CH2CH(CH2)O on Ir(111) by r2SCAN+rVV10//rev-vdW-DF2 (remark: the same calculation in rev-vdW-DF2 missed its lab check) => formation energy (against CH4(g), H2O(g) and H2(g)) 2.57 eV
PF on Al/Ni-terminated NiAl(110) by RPBE//rev-vdW-DF2 (remark: the same calculation in rev-vdW-DF2 missed its lab check) => formation energy (against HF(g), PH3(g) and H2(g)) -0.78 eV
BO* on Al-terminated Al3Ti(110) by RPBE//rev-vdW-DF2 (remark: the same calculation in rev-vdW-DF2 missed its lab check) => formation energy (against BH3(g), H2O(g) and H2(g)) -1.43 eV
a-In-Zn-O (In:Zn = 1:3) containing an F_i defect, mean over sites, E_F = E_CBM, vs. ½F2 by HSE06 (relaxed in HSE06) (remark: a learned potential made the glass; not checked against measurements) => formation energy (charge -1) -2.75 eV
SiI adsorbed on Si-terminated tetragonal MoSi2(112) precovered with 7.3 Si per nm², 1.24 nm² cell by optB88-vdW//rev-vdW-DF2 (remark: the same calculation in rev-vdW-DF2 missed its lab check on clean surfaces; the surface itself rearranges; the layer rearranges into a lower form than its reference; an adsorbed state may be short-lived; the search may have missed a lower arrangement of the layer) => formation energy (against SiH4(g), HI(g) and H2(g)) -0.97 eV, change in adsorption energy from the clean surface (positive if weaker) 0.13 eV
Ti(NH2)F on N/Ti-terminated TiN(100) by r2SCAN+rVV10//rev-vdW-DF2 (remark: the same calculation in rev-vdW-DF2 missed its lab check) => formation energy (against Ti(s), HF(g), NH3(g) and H2(g)) -3.14 eV
CH3CH2C/TiSi(210) (Si termination, lattice parameters b < c < a) by optB88-vdW//rev-vdW-DF2 (remark: the same calculation in rev-vdW-DF2 missed its lab check) => formation energy (against CH4(g) and H2(g)) 2.18 eV
Al(CH3CH(CH2)CH3)Br fragment adsorbed on the aluminum-terminated (110) surface of Al3Ta by RPBE//rev-vdW-DF2 (remark: the same calculation in rev-vdW-DF2 missed its lab check) => formation energy (against Al(s), HBr(g), CH4(g) and H2(g)) 1.68 eV
Ru(CH3)(CO) on Ru(0001) by RPBE//rev-vdW-DF2 (remark: the same calculation in rev-vdW-DF2 missed its lab check; some starts fell apart, so it may be short-lived) => formation energy (against Ru(s), CH4(g), H2O(g) and H2(g)) 2.85 eV
CH2C(C)CH2 adsorbed on Al-terminated θ-CuAl2(001) by RPBE//rev-vdW-DF2 (remark: the same calculation in rev-vdW-DF2 missed its lab check; the surface itself rearranges) => formation energy (against CH4(g) and H2(g)) 4.97 eV
CHNC on Co/Si-terminated CoSi(100) by RPBE//rev-vdW-DF2 (remark: the same calculation in rev-vdW-DF2 missed its lab check) => formation energy (against CH4(g), NH3(g) and H2(g)) 4.53 eV
interstitial F in amorphous InGaZnO4 (cooled at 3 K/ps), at a site where it rests at charge -1 as a fluoride ion, with F bonded to Ga at 2.07 Å, In at 2.12 Å, Fermi level at the conduction band minimum, against ½F2 by r2SCAN (remark: a learned potential made the glass; not checked against measurements; one site in one model) => formation energy (charge -1) -3.13 eV
cyclo-CH(O)CH2CH2CHCHCH adsorbed on Mo(110) by optB88-vdW//rev-vdW-DF2 (remark: the same calculation in rev-vdW-DF2 missed its lab check) => formation energy (against H2O(g), CH4(g) and H2(g)) 3.46 eV
SiBrN(CH3)2* on Si-terminated TaSi2(10-12) by rev-vdW-DF2 (remark: this method missed its lab check) => formation energy (against CH4(g), NH3(g), SiH4(g), HBr(g) and H2(g)) -0.84 eV
F_O in amorphous In-Ga-Zn-O (In:Ga:Zn = 1:2:1), host O site with Zn/In/Ga/In neighbours originally at 1.99/2.16/2.18/2.23 Å, E_F at CB minimum, w.r.t. ½F2 and ½O2 by r2SCAN (remark: a learned potential made the glass; not checked against measurements; one site in one model) => formation energy (charge +1) -1.22 eV
CC(O)O on Cu(111) by r2SCAN+rVV10//rev-vdW-DF2 (remark: the same calculation in rev-vdW-DF2 missed its lab check) => formation energy (against CH4(g), H2O(g) and H2(g)) 5.57 eV